Calculated properties

IrF adsorbed on Si-terminated IrSi(011) (axes b < a < c) precovered with 5.1 F per nm², 1.57 nm² cell | rev-vdW-DF2 (remark: the surface itself rearranges) | shortest Ir–Si bond length between adsorbate and surface 2.33 Å | shortest bond from adsorbate Ir to surface Ir 2.57 Å | d(Ir–F) in the adsorbate 1.90 Å